DFT results

Q: What does r2SCAN+rVV10 give for the GaN(11$\bar{2}$0) (P6$_{3}$mc)/InGaP$_{2}$(112) (P$\bar{4}$m2) [zincblende (110)] interface?
A: The work per unit area to separate the interface into two free surfaces is 1.26 J/m2, the minimum distance across the interface d$_{min}$ is 1.78 Å and the interface dipole potential step ΔV is -0.24 eV.

Q: What does r2SCAN+rVV10 give for the NiO(100) (Fm$\bar{3}$m)/CuBr(100) (F$\bar{4}$3m) interface?
A: The work per unit area to separate the interface into two free surfaces is 0.64 J/m2, the minimum distance across the interface d$_{min}$ is 2.10 Å and the interface dipole potential step ΔV is -0.79 eV.

Q: What does r2SCAN+rVV10 give for Ir(111) on Sn-ended Ti2SnC(0001) (211 MAX structure) (remark: this method failed its lab check)?
A: The reversible work per unit area to separate the interface into two free surfaces is 3.65 J/m2, the adhesion work (no more than twice the surface energy of the metal) is 3.65 J/m2 and the equilibrium wetting angle θ$_{eq}$ is 75 °.

Task: estimate the r2SCAN+rVV10 result for Fm-3m LaMg3(110) on Fm-3m CaF2(110) (remark: this method failed a lab check: work of separation).
Answer: work per unit area to separate the interface into two free surfaces 0.69 J/m2

Task: estimate the r2SCAN+rVV10 result for the NdHg(100) (Pm$\bar{3}$m)/Sb$_{2}$S$_{3}$(100) (Pnma) interface (remark: this method failed a lab check: work of separation).
Answer: work per unit area to separate the interface into two free surfaces 3.16 J/m2

Task: estimate the r2SCAN+rVV10 result for the YScO$_{3}$(110) (Pnma)/Ga$_{2}$O$_{3}$(01$\bar{1}$2) (R$\bar{3}$c) interface.
Answer: work per unit area to separate the interface into two free surfaces 2.10 J/m2, minimum distance across the interface d$_{min}$ 1.87 Å and interface dipole potential step ΔV -1.34 eV

Q: What does r2SCAN+rVV10 give for Fm-3m Al(111) on P42/mnm MgF2(100) (remark: this method failed a lab check: work of separation)?
A: The work per unit area to separate the interface into two free surfaces is 0.22 J/m2.

Task: estimate the r2SCAN+rVV10 result for Pm-3m ErMg(110) on P63/mmc C(0001).
Answer: work per unit area to separate the interface into two free surfaces 0.98 J/m2, minimum distance across the interface d$_{min}$ 2.48 Å and contact potential difference Φ(ErMg) − Φ(C) -0.48 eV

Q: What does r2SCAN+rVV10 give for Zr(0001) on TiSi(110) (FeB structure) (remark: this method failed its lab check)?
A: The reversible work per unit area to separate the interface into two free surfaces is 3.23 J/m2 and the adhesion work (no more than twice the surface energy of the metal) is 3.23 J/m2.

Task: estimate the r2SCAN+rVV10 result for the LaMg$_{2}$(111) (Fd$\bar{3}$m)/ZrW$_{2}$(111) (Fd$\bar{3}$m) interface.
Answer: work per unit area to separate the interface into two free surfaces 3.54 J/m2, minimum distance across the interface d$_{min}$ 2.85 Å and contact potential difference Φ(LaMg$_{2}$) − Φ(ZrW$_{2}$) -1.23 eV

Task: estimate the r2SCAN+rVV10 result for I-42d AgAlTe2(110) on Fm-3m PbSe(110).
Answer: work per unit area to separate the interface into two free surfaces 0.81 J/m2, minimum distance across the interface d$_{min}$ 2.38 Å and interface dipole potential step ΔV 0.64 eV

Q: What does r2SCAN+rVV10 give for the InP(110) (F$\bar{4}$3m)/BaZrO$_{3}$(110) (Pm$\bar{3}$m) interface?
A: The work per unit area to separate the interface into two free surfaces is 1.24 J/m2, the minimum distance across the interface d$_{min}$ is 2.18 Å and the interface dipole potential step ΔV is 1.27 eV.